PBEsol+DMFT gives Li substituting for Co in hcp Co in P63/mmc (1 in 36) a largest persistent d-electron local moment in the paramagnet of 0.733 Bohr magnetons and a largest instantaneous d-electron local moment of 1.605 Bohr magnetons.
PBEsol+DMFT predicts that Ni-site Bi (Bi$_{Ni}$) in perovskite LaNiO$_{3}$ in No. 167 (1 in 8) has a largest persistent d-electron local moment in the paramagnet of 0.827 Bohr magnetons and a largest instantaneous d-electron local moment of 1.459 Bohr magnetons.